Computed values

hydroxylated MgO(111), with 13.1 bridging OH per nm², after replacing 3.3 OH per nm² by F, reaction OH(surface) + 1/2 F2(g) → F(surface) + 1/2 O2(g) + 1/2 H2(g), 0.92 nm² cell by rev-vdW-DF2//r2SCAN+rVV10 (remark: not checked against measurements) → mean reaction energy between zero coverage and this coverage -1.17 eV
Ge(111), with one H on each top Ge atom, after replacing 7.2 H per nm² by Br, reaction H(surface) + 1/2 Br2(g) → Br(surface) + 1/2 H2(g), 1.25 nm² cell by rev-vdW-DF2//r2SCAN+rVV10 (remark: r2SCAN+rVV10 missed its lab check on metals) → mean reaction energy between zero coverage and this coverage -1.25 eV
initially bare tetragonal SrTiO3(001), SrO-ended, after replacing 2.5 O per nm² by 2 Br each, reaction O(surface) + Br2(g) → 2 Br(surface) + 1/2 O2(g), 1.21 nm² cell by HSE06//r2SCAN+rVV10 (remark: not checked against measurements; a rebuilt layer, which a real surface needn't reach) → mean reaction energy between zero coverage and this coverage -1.64 eV
GaN(10$\bar{1}$0) from a bare start, with 6.1 N per nm² substituted, each by 3 F, reaction N(surface) + 3 HF(g) → 3 F(surface) + NH3(g), surface area of 0.99 nm² per cell by rev-vdW-DF2//r2SCAN+rVV10 (remark: not checked against measurements; a rebuilt layer, which a real surface needn't reach) → mean reaction energy between zero coverage and this coverage -2.82 eV, incremental reaction energy, averaged from 4.1 per nm² up to this coverage -2.13 eV
W(110) + 1.2 Br/nm² (adsorbed on the bare surface), reaction 1/2 Br2(g) → Br(surface), surface area of 0.85 nm² per cell by rev-vdW-DF2//r2SCAN+rVV10 (remark: r2SCAN+rVV10 missed its lab check) → mean reaction energy between zero coverage and this coverage -2.63 eV
initially bare Cu(100), after adsorbing 11.8 F per nm², reaction 1/2 F2(g) → F(surface), 1.01 nm² cell by RPBE//r2SCAN+rVV10 (remark: r2SCAN+rVV10 missed its lab check; a rebuilt layer, which a real surface needn't reach) → mean reaction energy between zero coverage and this coverage -2.39 eV, incremental reaction energy, averaged from 7.9 per nm² up to this coverage -2.03 eV
H-covered cubic TaN(100) at a coverage of 15.6 H atoms/nm², starting from the clean surface, reaction 1/2 H2(g) → H(surface), surface area of 0.77 nm² per cell by r2SCAN+rVV10 (remark: not checked against measurements; a rebuilt layer, which a real surface needn't reach; r2SCAN+rVV10's magnetism here may be an artefact; the slab may be too thin; the starting surface has a lower form) → mean reaction energy between zero coverage and this coverage -0.45 eV, incremental reaction energy, averaged from 10.4 per nm² up to this coverage -0.62 eV
4H-SiC(0001), with one H on each top Si atom, after replacing 9.2 H per nm² by Br, reaction H(surface) + 1/2 Br2(g) → Br(surface) + 1/2 H2(g), 0.98 nm² cell by r2SCAN+rVV10 (remark: this method missed its lab check on metals; a rebuilt layer, which a real surface needn't reach; on the hexagonally stacked one of this polytype's two terraces) → mean reaction energy between zero coverage and this coverage -0.86 eV
fluorinated h-La$_{2}$O$_{3}$(0001) with F, rearranged, in which 1.7 O/nm² have each become 2 F, reaction O(surface) + F2(g) → 2 F(surface) + 1/2 O2(g), surface area of 1.20 nm² per cell by r2SCAN+rVV10 (remark: not checked against measurements) → mean reaction energy between zero coverage and this coverage -5.32 eV
initially bare α-Al2O3(1-102), after replacing 8.2 O per nm² by S, reaction O(surface) + H2S(g) → S(surface) + H2O(g), surface area of 1.22 nm² per cell by RPBE//r2SCAN+rVV10 (remark: not checked against measurements; a rebuilt layer, which a real surface needn't reach) → mean reaction energy between zero coverage and this coverage 0.42 eV, incremental reaction energy, averaged from 6.6 per nm² up to this coverage 0.47 eV
initially bare Au(111), after adsorbing 3.4 O per nm², reaction O(g) → O(surface), 0.87 nm² cell by RPBE//r2SCAN+rVV10 (remark: r2SCAN+rVV10 missed its lab check; a rebuilt layer, which a real surface needn't reach) → mean reaction energy between zero coverage and this coverage -2.64 eV
rearranged form of bare monoclinic ZrO2(001), after replacing 8.4 O per nm² by 2 F each, reaction O(surface) + 2 HF(g) → 2 F(surface) + H2O(g), 1.07 nm² cell by rev-vdW-DF2//r2SCAN+rVV10 (remark: not checked against measurements; a rebuilt layer, which a real surface needn't reach) → mean reaction energy between zero coverage and this coverage -1.85 eV, incremental reaction energy, averaged from 5.6 per nm² up to this coverage -1.26 eV
H-passivated Si(110) (one H per top Si atom) in which 4.8 H/nm² have been swapped for I, reaction H(surface) + HI(g) → I(surface) + H2(g), surface area of 1.25 nm² per cell by r2SCAN+rVV10 (remark: this method missed its lab check on metals) → mean reaction energy between zero coverage and this coverage -0.77 eV, incremental reaction energy, averaged from 2.4 per nm² up to this coverage -0.65 eV